First-principles data

the gas-phase dissociative ionization e⁻ + IrHF → IrH⁺ + F + 2 e⁻ by ωB97M-V//ωB97X-D3(BJ) (remark: not checked against measurements; a ground state's spin is unsure) => thermodynamic threshold energy at 0 K 12.80 eV
4H-SiC, interstitial gold atom (Au_i), lowest formation energy configuration for each q by DD-r2SCAN (remark: not checked against measurements) => ε(+2/+1) − Ev 0.72 eV, d(ET − EV)/dp, +2/+1 level 3 meV/GPa, pressure coefficient of the (+2/+1) transition level relative to the conduction band, as depth below the CBM 0 meV/GPa
FeB-type HfSi [Pnma] by r2SCAN + Boltzmann transport (remark: this method missed its lab check) => electron mean free path λ along a at 295 K, from the ρλ product and the phonon-limited resistivity 17.7 nm, EMFP at 295 K, ∥ b (ρλ product / phonon-limited resistivity) 17.3 nm, phonon-limited electron mean free path at 295 K along the c axis, calculated as ρλ divided by the phonon-limited resistivity 18.5 nm, current-weighted electron mean free path along the a axis at 295 K 18.7 nm, current-weighted electron mean free path along the b axis at 295 K 18.4 nm, current-weighted electron MFP along c at 295 K 19.5 nm
diamond cubic Si [Fd-3m], interstitial Y, charge +1, spin 1, about C3v symmetry, nucleus: Si with 4 Si at 2.34 to 2.54 Å and 1 Y at 2.82 Å, 2.82 Å from the atom with the most spin, mean of 3 alike by DD-PBE0 on HSE06 geometries (remark: the ground state is unsure; the isotropic part lacks core polarization) => ²⁹Si isotropic hyperfine coupling constant 2.11 MHz, anisotropic HF interaction constant b for ²⁹Si (defined by A∥ = a + 2b) -1.82 MHz
CH3CH2NHCH3* on Rh(111) by rev-vdW-DF2 => shortest N-Rh distance (adsorbate N, surface Rh) 2.18 Å, intramolecular C–C bond length of the adsorbed species 1.51 Å, longest intra-adsorbate C-N bond length 1.49 Å
orthorhombic YCoSi2 [Cmcm, #63], DFT-r2SCAN optimised structure, c0 < a0 < b0 by r2SCAN + spin-orbit coupling => ρ₀λ product along a (constant mean free path approximation) 11.3 ×10⁻¹⁶ Ω m², ρλ along the b axis at constant λ 33.5 ×10⁻¹⁶ Ω m², c-axis ρ₀λ figure of merit in the constant-mean-free-path approximation 8.69 ×10⁻¹⁶ Ω m², resistivity scaling figure of merit ρλ (constant-λ approximation, from orientation-averaged σ) 12.8 ×10⁻¹⁶ Ω m²
a free-standing (001) film of 6 cation layers cut from polar orthorhombic (Pca21) HfO2, polar axis c, at -1.5% biaxial strain, with 1 × (OH⁻ added on the positive face and H⁺ added on the negative face) per 25 Å² cell by PBEsol on r2SCAN+rVV10 geometries (remark: not checked against measurements) => surface energy per unit area (mean of both faces, relative to the equally strained crystal and free H2O at 0 K) 1.3 J/m², energy relative to the bulk monoclinic (P21/c) phase without strain and free H2O at 0 K 419.8 meV per cation, E_bulk(parent crystal, same strain) − E_bulk(monoclinic P21/c, unstrained) 84.0 meV per cation
polar orthorhombic (Pca21) Hf0.5Zr0.5O2 with Ca on 3.12% of the cation sites and compensating vacancies on 1.56% of the O sites, (001) film at -3% biaxial strain, one quasi-random Zr16Hf15CaO63 cell, single domain, axis 1 the long one and 3 along the polarization as counted from fluorite by r2SCAN (remark: not checked against measurements; functionals disagree widely) => piezoelectric charge constant d33,f of a clamped film, perpendicular to the film plane -0.57 pm/V
BN [F-43m], interstitial Ru, with the pure elements as reservoirs by rev-vdW-DF2 with HSE06 band edges (remark: a lower state may be missing; an unsure finite-size correction; not checked against measurements) => formation energy with the Fermi level at midgap 17.58 eV, most stable charge state with the Fermi level at midgap 2 e
beta-Ga2O3 [C2/m, #12], substitutional manganese impurity at the gallium site (MnGa), charge +1, spin 3/2, on the Ga site with 6 O at a mean 2.00 Å, about Cs symmetry, nucleus: Ga with 4 O at 1.82 to 1.89 Å, 3.31 Å from the atom with the most spin by r2SCAN on HSE06 geometries (remark: the isotropic part lacks core polarization; in a test radical the isotropic part was over 25% off the all-electron value) => gallium-69 contact hyperfine constant 8.07 MHz, b(⁶⁹Ga) (axial hf term, A∥ = a + 2b) 0.91 MHz
e + ZrH3(SH) → SH + ZrH3+ + 2e (dissociative ionization, gas phase) by CCSD(T)//ωB97X-D3(BJ) (remark: not checked against measurements) => thermodynamic threshold energy at 0 K 11.48 eV
gaseous HfCl3(NC4H8), name: trichloro(pyrrolidino)hafnium by ωB97X-D3(BJ) => zero-point energy 3.359 eV
reaction SiClCH2CHCH2* → CH2CHCH2* + SiCl* on Si-terminated PtSi(011) (axes b < a < c) by RPBE//rev-vdW-DF2 (remark: the barrier may be far too high, as the path may not begin at the reactant's lowest pose) => reaction barrier measured from the adsorbed reactant 0.58 eV
gas-phase reaction AlCl(AsH3)⁻ → AlCl⁻ + AsH3 by ωB97M-V//ωB97X-D3(BJ) (remark: not checked against measurements) => ΔE of dissociation at 0 K 0.12 eV
M-phase (P21/c) ZrO2 (-111) film with 6 layers of metal ions and vacuum on both sides, no surface passivation, Sr incorporated on Zr sites of the uppermost cation layer, 1 per 44 Å² cell along with 1 oxygen vacancy by LDA on r2SCAN+rVV10 geometries (remark: not checked against measurements) => E_sol vs. SrO (rock salt, consumed) and ZrO2 (monoclinic, released) -0.959 eV per Sr, change in vacuum-level offset upon doping (face nearer the dopants minus far face) -1.22 eV
tetragonal TiSb2 [I4/mcm, #140], r2SCAN-optimized geometry by r2SCAN + spin-orbit coupling => ballistic conductance per unit area across the (001) plane 0.113 ×10¹⁵ S/m², ballistic conductance per unit area across the (100) plane 0.0953 ×10¹⁵ S/m², ballistic conductance per unit area across the (110) plane 0.0950 ×10¹⁵ S/m², ballistic conductance per unit area across the (101) plane 0.109 ×10¹⁵ S/m², ballistic conductance per unit area across the (111) plane 0.108 ×10¹⁵ S/m²
amorphous SiO2 surface with an OH density of 4.1 nm⁻², reaction O-H* + SiMe2(NMe2)2 → O-SiMe2(NMe2)* + HNMe2 (SiMe2(NMe2)2 = bis(dimethylamino)dimethylsilane), 1.45 nm² of surface per supercell by HSE06-D3(BJ)//r2SCAN+rVV10 (remark: r2SCAN+rVV10 missed its lab check on barriers; one patch of a glass that a learned potential made; the slab has a lower form) => reaction barrier from the adsorbed state 0.60 eV, energy of the transition state with respect to the separated reactants -0.69 eV
single S dopant replacing a host atom 2.2 Å under the Ta(110) surface by r2SCAN+rVV10 on rescaled rev-vdW-DF2 geometries (remark: the same calculation in rev-vdW-DF2 missed its lab check on pure metals) => formation energy of substitutional S on the Ta site relative to H2S(g) − H2(g) and Ta(s) -0.05 eV, seg. energy (ref. like site at depth 4.6 Å, negative favors this site) -0.23 eV
one Mo atom on suspended single-layer h-BN with a double vacancy, at the relaxed adatom position by r2SCAN+rVV10 (remark: this method missed its lab check) => magnitude of z relative to the sheet midplane 1.02 Å
rhombohedral ZnInGaO4 [R3m, #160], substitutional vanadium impurity at the gallium site, ordered structure, +2 charge state, defect concentration 1×10²⁰ cm⁻³, electron-phonon scattering neglected by PBEsol (partly with r2SCAN force constants) + T-matrix and Boltzmann transport (remark: the same calculation in r2SCAN missed its lab check on dopants that give free carriers; the real, disordered material conducts heat much less well) => mean phonon-defect scattering rate at 0.5 THz (mass perturbation only) 0.00044 ns⁻¹, mean phonon-defect scattering rate at 1 THz (mass perturbation only) 0.0069 ns⁻¹, mean phonon-defect scattering rate at 1.5 THz (mass perturbation only) 0.036 ns⁻¹, mean phonon-defect scattering rate at 2 THz (mass perturbation only) 0.10 ns⁻¹, mean phonon-defect scattering rate at 3 THz (mass perturbation only) 0.25 ns⁻¹, mean phonon-defect scattering rate at 4 THz (mass perturbation only) 1.4 ns⁻¹
surface reaction SiH3SiH_ads → SiH3_ads + SiH_ads on Mo5Si3(110), Si termination by rev-vdW-DF2 (remark: the saddle is mainly another motion than the bond's breaking) => breaking Si–Si bond length in the transition state 3.08 Å, ν‡ (magnitude of the imaginary frequency, fixed slab) 238 cm^-1, net atomic Bader charges summed over the adsorbate in the transition state -0.26 e, ΔZPE‡ (forward) -0.04 eV
CuAu-ordered Ga0.5Al0.5As, interstitial boron atom (B_i), alloy with ordered site occupancies by HSE06 => nearest-neighbor B-Ga distance (charge state +1) 1.96 Å, nearest-neighbor B-As distance (charge state -1) 1.95 Å
single Y atom on free-standing graphene with a mono-H-terminated divacancy (4 rim atoms, one H each) by r2SCAN+rVV10 (remark: this method missed its lab check) => E_ads at the most favorable site, referenced to the isolated atom, positive for binding 2.86 eV, relative energy of the permeation transition state (reference: isolated atom) -0.73 eV, lowest-energy-site energy with respect to bulk yttrium 1.48 eV, ΔETS for passing through the sheet (ref. bulk Y) 3.60 eV, energy at the most stable site relative to an adatom on the pristine sheet -1.11 eV, energy at the through-sheet saddle point with respect to an adatom on the defect-free sheet 1.02 eV
the reaction Mo(NH2)F5* → Mo(NH2)F4* + F* on Mo/N-terminated β-Mo2N(001) by RPBE//rev-vdW-DF2 (remark: this method puts whole depositions too far uphill) => ΔE_rxn (species adsorbed separately) -2.11 eV
O-precovered W(110) (θ = 0.5 ML, threefold hollows, 2×1 structure), (cyclopentadienyl)tris(dimethylamido)hafnium adsorbed, 1.13 nm² of surface per supercell by optB88-vdW//r2SCAN+rVV10 (remark: not checked against measurements; crowded by its periodic images) => molecular adsorption energy (negative if bound) -1.76 eV
aqueous half-reaction [Sn(HPO4)(OH)4(H2O)]²⁻ + 2 H⁺ + 2 e⁻ ⇌ [Sn(HPO4)(OH)2]²⁻ + 3 H2O, ligand, in any protonation state: phosphate by ωB97M-V/SMD//B3LYP-D4 with 12 explicit outer waters (remark: the method's mean absolute error on like measurements is 0.19 V) => standard reduction potential vs. SHE 0.08 V
a-InGaZnO (In:Ga:Zn = 3:2:1), Ga atom (neighbours O at 1.84, 1.84 and 1.88 Å; H at 1.59 Å; nearest metal Ga at 3.00 Å; 1.59 Å from the defect) at an O vacancy holding two H (charge 0; as two H on metals; the missing O was bonded to 2 In, 1 Ga and 1 Zn; nearest metals Zn at 1.9 Å, Ga at 2.1 Å, In at 2.5 Å, In at 3.1 Å and In at 3.6 Å) by LAK ΔSCF on r2SCAN geometries (remark: not checked against measurements; a learned potential made the glass) => ΔEB(Ga 2p) with respect to the pristine-film Ga average -0.18 eV
GaAs, substitutional phosphorus impurity at the gallium site (PGa), [defect] = 1×10²⁰ cm⁻³, q = +2, ignoring scattering from mobile carriers by HSE06 (partly with r2SCAN force constants) + T-matrix and Boltzmann transport (remark: the same calculation in r2SCAN missed its lab check on dopants that give free carriers; the defect's scattering is probably a little low) => LTC at 300 K with the defect modelled solely by changes in interatomic force constants 36.8 W/mK
cleavage of the Ge-O bond in the Ge model cluster GeH2(GeH3)-OH by aqueous HF, microsolvated by 3 extra waters, 1 mol/L etchant, associative route by ωB97M-V/SMD//B3LYP-D4 (remark: this method missed its lab check) => ΔG of the reactant complex vs. separated reactants (25 °C) 16.7 kJ/mol, Gibbs free energy of the first transition state (Ge-F bond formation and 4 H transfers) relative to the separated reactants at 25 °C 65.6 kJ/mol, free energy of the adduct intermediate relative to the isolated reactants at 25 °C 6.4 kJ/mol, G(product complex) − G(separated reactants) at 25 °C 5.4 kJ/mol
surface reaction SiICH2CHCH2_ads → CH2CHCH2_ads + SiI_ads on NiSi2(111), Si termination by r2SCAN+rVV10//rev-vdW-DF2 (remark: the same calculation in rev-vdW-DF2 missed its lab check; no saddle, as the path falls straight to the products) => Ea along the proposed path (from the adsorbed reactant) 0.76 eV
CH3CHCH2 on the Ru/Si-terminated CsCl-type RuSi(110) surface by detailed balance with unit sticking on rev-vdW-DF2 (remark: this method missed its lab check on binding energies) => desorption rate constant at 200 °C, log10(k/s⁻¹) 8.2, desorption rate constant at 300 °C, log10(k/s⁻¹) 9.7, desorption rate constant at 400 °C, log10(k/s⁻¹) 10.8
a-InGaZnO (In:Ga:Zn = 1:1:4), O atom (of a hydroxyl; neighbours Ga at 1.94 Å (which has 4 O), Zn at 2.06 Å (4 O), In at 2.57 Å (6 O); H at 0.970 Å; 0.97 Å from the defect) at interstitial H (charge -1; as a hydroxyl; nearest metals Ga at 2.5 Å, Zn at 2.7 Å, In at 2.8 Å, Ga at 3.4 Å and Zn at 3.6 Å) by LAK ΔSCF on r2SCAN geometries (remark: a learned potential made the glass; metals trap two of the electrons, and in HSE06 such forms are almost never as stable as charge +1; includes a lasting rearrangement of the glass; without the cell's charged background, about 0.2 eV higher per unit of positive charge) => ΔEB(O 1s) with respect to the pristine-film O average 2.43 eV